Simulation summary

We ran r2SCAN-D4//rev-vdW-DF2 on solid Sb2Cl10 (SMILES [Cl][Sb-]1([Cl])([Cl])([Cl])[Cl+][Sb-]([Cl])([Cl])([Cl])([Cl])[Cl+]1) (molecular crystal, space group P21/c, 4 formula units per primitive cell) (remark: the same calculation in rev-vdW-DF2 missed its lab check on differences between like compounds; melting and decomposition are ignored) and found that its log10 VP (Pa, -25 °C) is 1.6, its log10 VP (Pa, 25 °C) is 3.8, its log10 VP (Pa, 75 °C) is 5.4 and its temperature at which the vapour pressure of the solid reaches 1 Torr is 259 K. We ran r2SCAN+rVV10//rev-vdW-DF2 on solid Os(C7H8)(C6H8) (C7H8 has SMILES Cc1ccccc1, C6H8 has SMILES C1=CCCC=C1) (molecular solid in P-1, primitive cell of 2 formula units, assumed to pack like the corresponding ruthenium compound) (remark: the same calculation in rev-vdW-DF2 missed its lab check on differences between like compounds; melting and decomposition are ignored) and found that its log10 VP (Pa, 25 °C) is -2.0, its log10 VP (Pa, 50 °C) is -0.6, its log10 VP (Pa, 100 °C) is 1.7, its log10 VP (Pa, 150 °C) is 3.4 and its temperature at which the vapour pressure of the solid reaches 1 Torr is 386 K. When solid Sn(C10H18P2) (C10H18P2 has SMILES CC(C)(C)C1=PC(C(C)(C)C)=P1) (molecular crystal, space group C2/c, 2 formula units per primitive cell) is calculated with PBE0-D4//rev-vdW-DF2 (remark: the same calculation in rev-vdW-DF2 missed its lab check on differences between like compounds; melting and decomposition are ignored; this method overstates metal-organics' vapor pressures, on average over tenfold), the log10 VP (Pa, 25 °C) is -1.5, the log10 VP (Pa, 75 °C) is 1.0, the log10 VP (Pa, 125 °C) is 2.8, the log10 VP (Pa, 175 °C) is 4.2 and the temperature at which the vapour pressure of the solid reaches 1 Torr is 378 K. We ran r2SCAN-D4//rev-vdW-DF2 on solid Ni(C4H7N2O2)2 (C4H7N2O2 has SMILES CC(=N[O-])C(C)=NO) (molecular crystal, space group C2/c) (remark: the same calculation in rev-vdW-DF2 missed its lab check on differences between like compounds; melting and decomposition are ignored; this method overstates metal-organics' vapor pressures, on average over tenfold; the crystal has an imaginary mode) and found that its log10 VP (Pa, 25 °C) is -8.9, its log10 VP (Pa, 200 °C) is 0.4, its log10 VP (Pa, 250 °C) is 1.9, its log10 VP (Pa, 300 °C) is 3.1 and its temperature at which the vapour pressure of the solid reaches 1 Torr is 532 K. We ran rev-vdW-DF2 on solid C8H12O8Si (SMILES CC(=O)O[Si](OC(C)=O)(OC(C)=O)OC(C)=O) (molecular crystal, space group P-421c, Z = 2 in the primitive cell) (remark: this method missed its lab check on differences between like compounds; melting and decomposition are ignored; this functional's sublimation energies depend on the pseudopotentials) and found that its log10 VP (Pa, 25 °C) is -3.2, its log10 VP (Pa, 75 °C) is -0.1, its log10 VP (Pa, 125 °C) is 2.2, its log10 VP (Pa, 175 °C) is 4.0 and its temperature at which the vapour pressure of the solid reaches 1 Torr is 395 K. When solid Be(BH4)2 (chain structure, space group I41cd, 8 formula units per primitive cell) is calculated with PBE0-D4//rev-vdW-DF2 (remark: the same calculation in rev-vdW-DF2 missed its lab check on differences between like compounds; melting and decomposition are ignored), the log10 VP (Pa, -25 °C) is -0.8, the log10 VP (Pa, 25 °C) is 1.9, the log10 VP (Pa, 75 °C) is 3.8 and the temperature at which the vapour pressure of the solid reaches 1 Torr is 303 K. We ran r2SCAN+rVV10//rev-vdW-DF2 on SiBr4 as a crystalline solid (molecular crystal, space group Pa-3, 8 formula units per primitive cell) (remark: the same calculation in rev-vdW-DF2 missed its lab check on differences between like compounds; melting and decomposition are ignored) and found that its log10 VP (Pa, -50 °C) is 0.5, its log10 VP (Pa, 0 °C) is 2.9, its log10 VP (Pa, 25 °C) is 3.8, its log10 VP (Pa, 50 °C) is 4.5 and its temperature at which the vapour pressure of the solid reaches 1 Torr is 254 K. When solid WF6 (molecular crystal, space group Pnma, 4 formula units per primitive cell) is calculated with rev-vdW-DF2 (remark: this method missed its lab check on differences between like compounds; melting and decomposition are ignored; the volume may be wrong, to judge by measurements; this functional's sublimation energies depend on the pseudopotentials), the log10 VP (Pa, -150 °C) is -1.4, the log10 VP (Pa, -100 °C) is 2.9, the log10 VP (Pa, -50 °C) is 5.2, the log10 VP (Pa, 25 °C) is 7.2 and the temperature at which the vapour pressure of the solid reaches 1 Torr is 161 K. We ran r2SCAN-D4//rev-vdW-DF2 on solid Ga(CH6N2)(Me)3 (CH6N2 has SMILES CNN) (molecular crystal, space group P21/c, Z = 4 in the primitive cell) (remark: the same calculation in rev-vdW-DF2 missed its lab check on differences between like compounds; melting and decomposition are ignored; this method overstates metal-organics' vapor pressures, on average over tenfold) and found that its log10 VP (Pa, 25 °C) is 0.8, its log10 VP (Pa, 75 °C) is 2.9, its log10 VP (Pa, 125 °C) is 4.5 and its temperature at which the vapour pressure of the solid reaches 1 Torr is 327 K. We ran r2SCAN-D4//rev-vdW-DF2 on solid Zn(C14H28N3OS)2 (C14H28N3OS has SMILES CC(C)N(C(=O)N=C([S-])N(C(C)C)C(C)C)C(C)C) (crystallizing as discrete molecules in P21, with Z = 2 for the primitive cell) (remark: the same calculation in rev-vdW-DF2 missed its lab check on differences between like compounds; melting and decomposition are ignored; this method overstates metal-organics' vapor pressures, on average over tenfold; a very soft mode may overstate the entropy and pressure) and found that its log10 VP (Pa, 25 °C) is -6.9, its log10 VP (Pa, 200 °C) is 3.1, its log10 VP (Pa, 250 °C) is 4.7, its log10 VP (Pa, 300 °C) is 6.1 and its temperature at which the vapour pressure of the solid reaches 1 Torr is 447 K. When solid Hf(C9H27Si4)(NMe2)3 (C9H27Si4 has SMILES C[Si](C)(C)[Si-]([Si](C)(C)C)[Si](C)(C)C) (molecular crystal, space group R3c, Z = 2 in the primitive cell) is calculated with rev-vdW-DF2 (remark: this method missed its lab check on differences between like compounds; melting and decomposition are ignored; this method overstates metal-organics' vapor pressures, on average over tenfold; this functional's sublimation energies depend on the pseudopotentials), the log10 VP (Pa, 25 °C) is -6.1, the log10 VP (Pa, 125 °C) is -0.1, the log10 VP (Pa, 175 °C) is 1.8, the log10 VP (Pa, 225 °C) is 3.4 and the temperature at which the vapour pressure of the solid reaches 1 Torr is 457 K. We ran r2SCAN+rVV10//rev-vdW-DF2 on solid Zr2(thd)2(OiPr)6 (molecular crystal, space group P-1, 1 formula unit per primitive cell, an ordered model of a disordered crystal) (remark: the same calculation in rev-vdW-DF2 missed its lab check on differences between like compounds; melting and decomposition are ignored; a very soft mode may overstate the entropy and pressure) and found that its log10 VP (Pa, 25 °C) is -12.5, its log10 VP (Pa, 150 °C) is -2.0, its log10 VP (Pa, 200 °C) is 0.6, its log10 VP (Pa, 250 °C) is 2.7 and its temperature at which the vapour pressure of the solid reaches 1 Torr is 509 K.